Computed values

TlCrSi2O6 (space group C222) by DFT-r2SCAN => magnetic moment per atom 0.00 μ_B/atom